rev-vdW-DF2 predicts that stepped Ir(211) with one top-plane Ir atom replaced by Pd has a height of Pd above the clean surface's top atoms of 0.11 Å, a displacement of Pd from the lattice site of 0.12 Å, a distance from Pd to the nearest Ir of 2.72 Å, a Bader charge of Pd of -0.02 e and a largest displacement of a host atom of 0.06 Å.
rev-vdW-DF2 predicts that Pd_Co in CoSi2(111) (Si-terminated, site depth 3.8 Å) has a height of Pd above the clean surface's top atoms of -3.71 Å, a displacement of Pd from the lattice site of 0.07 Å, a distance from Pd to the nearest Si of 2.46 Å, a Bader charge of Pd of -1.33 e and a largest displacement of a host atom of 0.26 Å.
rev-vdW-DF2 gives the CoSi(100) slab with one Pd atom substituted at the Co site 4.3 Å below its Co/Si-terminated surface a height of Pd above the clean surface's top atoms of -4.32 Å, a displacement of Pd from the lattice site of 0.02 Å, a distance from Pd to the nearest Si of 2.42 Å, a distance from Pd to the nearest Co of 2.72 Å, a Bader charge of Pd of -0.87 e and a largest displacement of a host atom of 0.13 Å.